First-principles data

formula, system, functional, remark, O character at the bottom of the conduction band [%], E_c(minority spin) − E_c(majority spin) [eV]
"BP:O (F-43m, N_O = 6.7×10²⁰ cm⁻³, 1.56% of P sites)", "ordered doping, neutral 3m-symmetry centers, lattice parameters constrained to undoped r2SCAN values, excluding spin-orbit coupling", TASK on r2SCAN geometries, not checked against measurements, 1.2, -0.079
F-43m AlSb with [O_Sb] = 1.1×10²¹ cm⁻³ (6.25% of Sb sites), "periodic neutral dopants, r2SCAN+rVV10 lattice of the undoped material, dopant site symmetry 3m, SOC not included", TASK on r2SCAN geometries, not checked against measurements, 0.7, 0.102